According to r2SCAN meta-GGA, the (311) surface of Si3As4 (space group P-43m) (remark: may be polar) has a surface energy of 0.86 J/m2.
At the r2SCAN meta-GGA level, a (01-18) slab of Ta2NbC2 (space group R-3m) shows a surface energy of 2.55 J/m2.
At the r²SCAN+rVV10 level, a (10-13) slab of La2GdO3 (space group P-3m1) shows a surface energy of 1.24 J/m2.
According to r2SCAN meta-GGA, a (311) slab of W7Mo24Zn (space group Fm-3m) has a surface energy of 3.35 J/m2.
According to r2SCAN meta-GGA, the (20-1) surface of Fe2Ni3 (space group C2/m) has a surface energy of 2.49 J/m2.
At the r²SCAN+rVV10 level, the (100) surface of NaGaCl4 (space group P212121) (remark: perhaps lowered by a distortion) shows a surface energy of 0.22 J/m2.
At the r²SCAN+rVV10 level, a (0001) slab of ZrTeS (space group P3m1) shows a surface energy of 0.16 J/m2.
At the r2SCAN meta-GGA level, a (001) slab of ZrTiMo (space group Imma) shows a surface energy of 2.17 J/m2.
At the r2SCAN meta-GGA level, a (211) slab of GdV2O4 (space group I4_1/amd) shows a surface energy of 1.43 J/m2.
At the r2SCAN meta-GGA level, the (100) surface of AgZnGaS3 (space group C2221) shows a surface energy of 0.59 J/m2.
According to r2SCAN meta-GGA, a (110) slab of Nb2OF5 (space group I4/mmm) has a surface energy of 0.57 J/m2.
At the r²SCAN+rVV10 level, a (100) slab of RhTe7Se32 (space group P1) shows a surface energy of 0.15 J/m2.